crystal, space group, theory, formation energy per atom [eV/atom]
Sc3Ni3AlSi2, P-62m, DFT (r2SCAN), -0.76